At the r2SCAN on HSE06 geometries level, C on Si's site next to a vacancy of Si in 3C-SiC (F-43m) (3C polytype, charge -1, spin 3/2, about Cs symmetry, nucleus: Si with 4 C at 1.87 to 1.91 Å, 1.89 Å from the atom with the most spin, mean of 2 alike) shows a net spin on the atom (in its Voronoi cell) of 0.004 electrons.

According to DD-PBE0 on HSE06 geometries, a La–Ta defect pair (La(Hf)–Ta(Hf)) in polar orthorhombic HfO₂ (Pca2₁, No. 29) (charge -1, spin 1/2, about C1 symmetry, nucleus: Ta with 7 O at 1.94 to 2.26 Å, part of the defect and with the most spin) (remark: the electron may be partly the host's own) has a net spin on the atom (in its Voronoi cell) of 0.662 electrons.